Calculations on hexagonal Co₂Ge with rev-vdW-DF2 yield a V/N of 11.5 Å^3/atom.